Rh(111) (clean), band of the bend of CH bonded to two C and Ru (the 6th highest in wavenumber of 6 such; 3 modes per cell) at the reacting site after the step RuCp2 → Ru(C5H5)* + C5H5*, cell area 1.0 nm² by PBEsol (remark: not checked against measurements; the product may have lower forms) → IR intensity per cell with the field normal to the surface 0.1 km/mol
am-Ga2O3, O atom (bonded to 3 Ga; 3.50 Å from the defect) at an O vacancy with one H 2.6 Å away (charge -1; as H on metal; the missing O was bonded to 4 Ga; the metals nearest to the vacant site are Ga at 1.5 Å, Ga at 1.8 Å, Ga at 2.3 Å, Ga at 2.3 Å and Ga at 3.3 Å) by LAK on r2SCAN geometries (remark: such values missed their lab check; a learned potential made the glass; metals trap two of the electrons) → ¹⁷O NMR quadrupolar coupling parameter C_Q 6.83 MHz
Ge(111), with one H on each top Ge atom, etch step (*Ge)GeF3 + HCl(g) → *GeH + GeClF3(g) (HCl breaking the last Ge-Ge back bond; once the site has reacted with 2 HF), 1.25 nm² cell by HSE06-D3(BJ)//r2SCAN+rVV10 (remark: r2SCAN+rVV10 missed its lab check on barriers; its electronic state is in doubt) → Ea (from the adsorbed state) 2.14 eV, ETS (relative to separated reactants) 1.80 eV
ruthenium aluminide (Pm-3m), C-N interstitial pair, CsCl type structure, 108-site supercell, 2.38 Å apart, sharing 1 host neighbour, C beside 2 Al and 4 Ru, N beside 2 Al and 2 Ru by r²SCAN → relaxation volume change ΔV_rel on pairing 0.5 Å3, maximum host-atom displacement 0.50 Å, partial charge on carbon from Bader analysis -1.41 e, d_min(C-Al) 1.91 Å, partial charge on nitrogen from Bader analysis -1.61 e, d_min(N-Al) 1.80 Å
HF2⁻ attack on a SiH2(GeH3)-OH cluster representing SiGe with Si–O bond rupture in aqueous medium, 3 additional explicit water molecules, 1 M etchant, associative mechanism by LC-ωPBE-D3(BJ)/SMD//B3LYP-D4 (remark: this method missed its lab check; no saddle was found, so a constrained structure stands in for it) → Gibbs free energy of the first transition state (Si-F bond formation) relative to the separated reactants at 25 °C 51.5 kJ mol⁻¹, ΔG(TS3, Si–O cleavage) vs. separated reactants at 25 °C 36.0 kJ mol⁻¹
gas-phase proton-transfer reaction SiHCl3 + CH3CH2OH → SiCl3OCH2CH3 + H2 by PW6B95-D3(BJ)//ωB97X-D3(BJ) → enthalpy of reaction at 298 K -106.1 kJ mol⁻¹
one S atom on free-standing graphene with a trivacancy by RPBE-D3(0) on r2SCAN+rVV10 geometries (remark: r2SCAN+rVV10 missed the one such barrier measured; bonds of the sheet break open; only between two bound sites, not for getting free; the top is a crossing of two spin states, not a saddle; leaving the opening costs more; partly strain, at r2SCAN+rVV10's lattice constant) → energy barrier for passing through the sheet from the landing site 0.69 eV
F at the Σ3 STGB (boundary plane (111), tilt axis [1-10]) in bcc W, interstitial solute, 1.44×10¹⁴ atoms/cm² by r2SCAN + Landauer transport (remark: this method missed its lab check on pure metals' clean boundaries; may not be converged) → ΔγGB (specific resistance change from the clean GB) -0.12 fΩ m², RA product 1.35 fΩ m², mean electron reflectance 53.3 %, Landauer conductance divided by cross-sectional area 0.3948 ×10¹⁵ S/m²
Si0.5Ge0.5(100)-(2×1) with the dangling bond of every dimer atom saturated by one Cl, surface Ge atom (bonded to 2 Cl, Si and Ge; 2.1 Å below the adsorbate-free surface's top heavy atom) beside intact adsorbed O2, surface coverage 0.82 nm⁻² by r2SCAN on r2SCAN+rVV10 geometries (remark: one random arrangement of the alloy; at best metastable, as a reacted form is lower; a bond of the surface opens; less sure, as electrons probably drifted into a level that the hole pulls down) → Ge Bader charge (core-hole state, incl. hole charge) 0.34 e
the second transition state in the aqueous cleavage of the Si-N bond of SiF3-N(CH3)2 (a cluster model of SiCN) by water (helped by H3PO4), 3 further explicit waters, etchant at 1 mol/L, associative path; at this point: Si-O forms by B3LYP-D4/C-PCM → d(Si–N) for the bond to the leaving group 1.955 Å, magnitude of the imaginary vibrational frequency 65 cm^-1, d(Si–O) of the forming bond 2.929 Å, angle of the bond being formed to the leaving-group bond 84 degrees
CCCHCHCO adsorbed on Ir(100) by rev-vdW-DF2 → sum of net atomic Bader charges over the adsorbate -0.67 e, adsorbate-induced work function change, one adsorbate per 1.19 nm² -0.19 eV, maximum harmonic vibrational wavenumber of the adsorbate 3038 cm^-1
lone N adatom on bare anatase TiO2(101) by rev-vdW-DF2 (remark: the same calculation in r2SCAN+rVV10 missed its lab check on barriers; it may desorb before it hops) → surface migration energy by the hopping mechanism, second easiest direction 2.560 eV
β-Si3N4(0001) with surface densities of 6.0 nm⁻² for OH and 6.0 nm⁻² for NH, band of the antisymmetric Si-N stretch of NH bonded to two Si (mixed with the bend of OH bonded to Si; one mode per cell) at the reacting site after the step O-H* + HfCl4 → O-HfCl3* + HCl, cell area 1.5 nm² by rev-vdW-DF2 (remark: the product may have lower forms) → mean bond length ⟨r⟩ of the stretching bonds 1.708 Å
the reaction Ni(tmeda)Cl2* → Ni(tmeda)Cl* + Cl* on Ni/Si-terminated NiSi(010) (axes b < a < c), tmeda: tetramethylethylenediamine by harmonic transition-state theory on optB88-vdW//rev-vdW-DF2 (remark: the same calculation in rev-vdW-DF2 missed its lab check on barriers; the barrier may be too low, as DFT didn't follow the whole path; it probably has a faster way to split) → log10(k1/s⁻¹), forward step, T = 200 °C 11.2, log10(k1/s⁻¹), forward step, T = 300 °C 11.5, log10(k1/s⁻¹), forward step, T = 400 °C 11.7, log10 of the reverse rate constant in s⁻¹ at 300 °C, per site at unit coverages 4.7, log10 of the reactive sticking probability at 300 °C 0.0
amorphous gallium zinc oxide with an atomic Ga:Zn ratio of 1:5, Zn atom (bonded to 3 O; 3.48 Å from the defect) at an O vacancy (charge +2; the missing O was bonded to 2 Ga and 1 Zn; nearest metals Ga at 2.1 Å, Zn at 2.6 Å, Zn at 3.0 Å, Ga at 3.3 Å and Zn at 3.4 Å) by r²SCAN (remark: such values missed their lab check; a learned potential made the glass; the sign means little, as η is near 1) → ⁶⁷Zn NMR quadrupolar coupling parameter C_Q 39.6 MHz, EFG asymmetry parameter η 0.94
interstitial F beneath the mixed Si/Ti-terminated (131) surface of C54 TiSi2, axes a < b < c, the most weakly bound atom of an adsorbed layer of 5.4 F atoms/nm² (4 per cell), with the others left on the surface, most stable site up to 2.15 Å deep by rev-vdW-DF2 → ν_min(F) (lowest of 3 modes, fixed host) 185 cm^-1, F vib. freq. (fixed host, 2nd highest of 3 modes) 290 cm^-1, highest of the three F normal-mode frequencies in a rigid host 374 cm^-1